Calculated properties

trigonal Na3In2Hf4N8F(0001) surface in P-3m1, #164 was studied in r2SCAN (remark: may be polar), where its surface energy equals 2.09 J/m^2.